Task: estimate the HSE06+D3(BJ) result for Mg2STe [#156].
Answer: theoretical band gap 2.35 eV

Task: estimate the DFT (PBE) result for HfSiO4 [#216].
Answer: theoretical band gap 4.78 eV
Experiment gives HfSiO4 (amorphous) a band gap of 6.0 eV.

Task: estimate the r2SCAN+rVV10 result for HfTiN2 [#187].
Answer: theoretical band gap 0.00 eV

Task: estimate the DFT-LDA result for CaPd2As2 [#139] (+3% (001) biaxial strain, out-of-plane dimension fixed).
Answer: theoretical band gap 0.00 eV
When unstrained CaPd2As2 (ThCr2Si2 type, collapsed tetragonal, I4/mmm) is measured, the band gap is 0 eV (a metal, no gap).

Task: estimate the DFT (PBE) result for wurtzite ZnS [#186] (under biaxial strain of -3.6% in the (11-20) plane).
Answer: theoretical band gap 2.19 eV
Experiment gives unstrained ZnS (2H, P63mc) a band gap of 3.91 eV (2 K, gap at Gamma).

Q: What does PBEsol+D3(BJ) give for Cd5Hg3Te8 [#8]?
A: The theoretical band gap is 0.00 eV.

Task: estimate the DFT (PBEsol) result for PdNiGeSi [Pm] (at 6 GPa).
Answer: theoretical band gap 0.00 eV

Q: What does HSE06@PBE give for Pt4S7Te [#160]?
A: The theoretical band gap is 1.35 eV.